Simulation summary

## dissociation of CCCC* into CCC* and C* on Si-terminated RhSi(011) (MnP structure, lattice parameters b < a < c)
optB88-vdW//rev-vdW-DF2 results
remark: not checked against measurements
reaction energy at infinite separation of the adsorbed species: 1.36 eV

## hydroxylated (101) surface of α-cristobalite SiO<sub>2</sub>, 4.9 OH nm⁻², all single silanols, reaction O-SiH(NMe2)2* → O-SiH(NMeCH2)* + HNMe2 (hydrogen transfer between ligands; following O-H* + SiH(NMe2)3 → O-SiH(NMe2)2* + HNMe2; the grafted Si is bonded to one O of the surface), 1.63 nm² supercell
ωB97M-V//r2SCAN+rVV10 results
remark: not checked against measurements; other bonds change too
ΔE<sub>rxn</sub> (separated products): 2.66 eV
surface reaction energy excluding product desorption: 1.45 eV
desorption energy of the gaseous product: 1.20 eV

## surface reaction cyclo[CH(CH<sub>2</sub>CH<sub>3</sub>)CH<sub>2</sub>CH<sub>2</sub>CH<sub>2</sub>CH<sub>2</sub>CH<sub>2</sub>](ads) → cyclo[C(CH<sub>2</sub>CH<sub>3</sub>)CH<sub>2</sub>CH<sub>2</sub>CH<sub>2</sub>CH<sub>2</sub>CH<sub>2</sub>](ads) + H(ads) on Ru(0001)
r2SCAN+rVV10//rev-vdW-DF2 results
remark: not checked against measurements
reaction energy at infinite separation of the adsorbed species: -0.02 eV

## amorphous Si3N4 with 4.3 NH2 and 4.3 NH per nm², reaction N-H* + Mo(NMe2)4 → N-Mo(NMe2)3* + HNMe2 (Mo(NMe2)4 = tetrakis(dimethylamido)molybdenum), 1.16 nm² cell
ωB97M-V//r2SCAN+rVV10 results
remark: not checked against measurements; a structure isn't fully relaxed; its edge-sharing tetrahedra may be unusually reactive; one patch of a glass that a learned potential made; the gaseous product is hardly bound there; the slab has a lower form
energy of the adsorbed products relative to the separated reactants: -0.53 eV

## clean (100)-oriented TiN surface, reaction Mo(C6H6)2 → C12H11Mo* + H* (by C-H scission, on the surface's metal atoms), surface cell area 1.16 nm²
optB88-vdW//r2SCAN+rVV10 results
remark: not checked against measurements; a structure isn't fully relaxed
ΔE<sub>rxn</sub> (separated reactants → adsorbed products, surface annealed): -2.53 eV

## Langmuir–Hinshelwood step H<sub>2</sub>* + Cl* → HCl* + H* on Si-terminated TaSi<sub>2</sub>(10-12)
rev-vdW-DF2 results
remark: not checked against measurements
reaction energy at infinite separation of the adsorbed species: 0.80 eV

## clean Si(001)-2x1 with its in-plane lattice constant changed by +1.5%, reaction As (adatom) + Si (top layer) → As (top layer) + Si (adatom) (an adatom's exchange into the top layer), 2.44 nm² supercell
HSE06-D3(BJ)//r2SCAN+rVV10 results
remark: not checked against measurements; a bare dimer is flat rather than buckled in some state; on this stretched face a flat dimer may be lower
energy change of the reaction: -0.32 eV

## the reaction MoO(NH3)* → Mo(NH2)(OH)* on Mo/N-terminated β-Mo2N(001)
rev-vdW-DF2 results
remark: this method puts whole depositions too far uphill; the program warned about an electronic state
reaction energy at infinite separation of the adsorbed species: -0.47 eV

## reaction Sc(cyclo[C(CH2)CHCHCHCH])* → Sc* + cyclo[C(CH2)CHCHCHCH]* on Al/Sc-terminated Al3Sc(111) precovered with 12.1 N per nm², supercell area of 1.16 nm²
optB88-vdW//rev-vdW-DF2 results
remark: this method puts whole depositions too far uphill; the surface itself rearranges; the layer rearranges into a lower form than its reference; the layer rearranges into a higher form than its reference, and a lower one may exist; the layer has a lower arrangement that the search missed; may include a further rebuilding of the surface
reaction energy at infinite separation of the adsorbed species: 0.00 eV

## amorphous HfO<sub>2</sub> with 6.7 OH/nm², reaction O-H* + HfCl4 → O-HfCl3* + HCl at a full inhibitor layer of trimethoxy(phenyl)silane (bound by SiPh(OMe)3 + H* → SiC8H11O2* + CH4O; 2.5 per nm²), surface cell area 1.19 nm²
rev-vdW-DF2//r2SCAN+rVV10 results
remark: not checked against measurements; one patch of a glass that a learned potential made; other bonds change too
energy of the adsorbed products relative to the separated reactants: 0.44 eV
E(separated products) − E(separated reactants): 0.52 eV

## otherwise clean Si(001)-2×1, reaction SiHCl* → SiCl* + H* (decomposition of an adsorbed fragment; the group's H moves to a surface Si atom that is bonded to its site) bridging neighbouring atoms of two dimers in one row (Si and Si), 2.36 nm² cell
rev-vdW-DF2//r2SCAN+rVV10 results
remark: not checked against measurements; a state with two lone dangling bonds may have a lower, spin-polarized form; its electronic state is in doubt
energy change of the reaction: -0.07 eV

## clean β2(2×4)-reconstructed GaAs(001), reaction AsH3(g) → AsH2* + H* (dissociative adsorption) at the two atoms of one dimer (bare As and bare As), for a top dimer in a 2.55 nm² periodic cell
RPBE//r2SCAN+rVV10 results
remark: not checked against measurements
ΔE<sub>rxn</sub> from the separated reactants to the product: 1.50 eV

## amorphous TiO<sub>2</sub> with 4.1 OH/nm², reaction O-H* + Ru(chd)(CO)3 → O-Ru(CO)3(chd·H)* (Ru(chd)(CO)3 = tricarbonyl(1,3-cyclohexadiene)ruthenium), surface cell area 1.46 nm²
ωB97M-V//r2SCAN+rVV10 results
remark: not checked against measurements; one patch of a glass that a learned potential made
energy of the adsorbed products relative to the separated reactants: -1.03 eV

## elementary step Al(N(CH3)2)2* + RuCl2(CO)3* → Al(N(CH3)2)2Cl* + RuCl(CO)3* over RuAl(100) with Al termination
RPBE//rev-vdW-DF2 results
remark: this method puts whole depositions too far uphill
reaction energy at infinite separation of the adsorbed species: -0.85 eV

## *SiFI3 → *SiFI2 + *I on CoSi2(111) (Si-terminated)
r2SCAN+rVV10//rev-vdW-DF2 results
remark: not checked against measurements
reaction energy at infinite separation of the adsorbed species: -1.63 eV

## surface reaction cyclo[C(CF<sub>3</sub>)CHC(CF<sub>3</sub>)OSiHO](ads) → cyclo[C(CF<sub>3</sub>)CHC(CF<sub>3</sub>)OSiO](ads) + H(ads) on Rh(111)
optB88-vdW//rev-vdW-DF2 results
remark: not checked against measurements
reaction energy at infinite separation of the adsorbed species: 0.22 eV